Calculated properties

Crystal  Case  Theory  Remark  Transition-state energy, E$_{TS}$, with the bare neutral dangling bond and HCl in the gas phase as the energy zero [eV]
Ge dangling bond back-bonded to three Ge atoms near the HfO$_2$/Ge(001) interface  0.7 Å into the Ge from interface 2, the lower (001) face of Ge against HfO2, total charge 0, reaction: among the atoms of Ge• + HCl, a step that breaks Ge-Ge, Hf-O and O-H and forms Ge-H and Hf-Cl  RPBE  one path at one site in one model; a more direct path may be much lower; more than one step, with one saddle converged; r2SCAN's zero-point terms may not suit the hybrids; not checked against measurements  1.44
SiO$_2$ on Si$_{0.5}$Ge$_{0.5}$(001) pseudomorphic to Si  Si dangling bond (backed by two Si and one Ge, a centre of the Pb family) near the interface, 0.9 Å into the Si0.5Ge0.5 from interface 1, total charge 0, reaction: Si• + HCl → Si-Cl + H  r²SCAN  one path at one site in one model; a route with other bond changes is lower; the released atom ends up bonded, not free; not checked against measurements  0.97
a Ge dangling bond (backed by two Ge and one O) near the interface of SiO2 on Ge(001)  0.6 Å into the Ge from interface 1, total charge 0, reaction: Ge• + HCl → Ge-Cl + H  r2SCAN+rVV10  one path at one site in one model; a route with other bond changes is lower; the released atom ends up bonded, not free; an end point may not be fully relaxed; may include a change elsewhere in the stack; more than one step, with one saddle converged; not checked against measurements  1.41